## Sr/AlSb(110) Schottky junction
r²SCAN results
interfacial energy: -1.79 J/m2

## Ta2AlC/diamond(001) Schottky junction
r²SCAN results
interfacial energy: 3.10 J/m2

## Sc/BAs(001) Schottky junction
r²SCAN results
interfacial energy: -2.77 J/m2

## WIr3/AlN(0001) Schottky junction
r²SCAN results
interfacial energy: 2.66 J/m2

## Mo2S3/GaN(0001) Schottky junction
r²SCAN results
interfacial energy: 1.61 J/m2

## ScIr/AlSb(110) Schottky junction
r²SCAN results
interfacial energy: 0.58 J/m2

## Ta2Co/AlN(000-1) Schottky junction
r²SCAN results
interfacial energy: 2.95 J/m2

## ZrSi/GaAs(110) Schottky junction
r²SCAN results
interfacial energy: 0.24 J/m2